Simulation summary

the gas-phase reaction Bi(vinyl)Cl2 → BiCl2 + vinyl by CCSD(T)//PBE0-D3(BJ) (remark: not checked against measurements) -> bond dissociation enthalpy at 298 K 238.2 kJ/mol
gas-phase reaction SbH2(NiPr2) → SbH2 + NiPr2 by ωB97M-V//PBE0-D3(BJ) (remark: not checked against measurements) -> bond dissociation enthalpy at 298 K 193.5 kJ/mol, Gibbs energy of reaction at 298 K and 1 bar 141 kJ/mol, Gibbs energy of reaction at 500 K and 1 bar 105 kJ/mol, Gibbs energy of reaction at 700 K and 1 bar 69 kJ/mol
gas-phase reaction Co(CO)2(NO)(NH3) → Co(CO)2(NO) + NH3 by ωB97M-V//PBE0-D3(BJ) (remark: this method missed its lab check; spin-contaminated) -> bond dissociation enthalpy at 298 K 89.8 kJ/mol, Gibbs energy of reaction at 298 K and 1 bar 47 kJ/mol, Gibbs energy of reaction at 500 K and 1 bar 17 kJ/mol, Gibbs energy of reaction at 700 K and 1 bar -12 kJ/mol
the gas-phase reaction PMe2Br → PMe2 + Br by r2SCAN-D4//PBE0-D3(BJ) -> bond dissociation enthalpy at 298 K 288.2 kJ/mol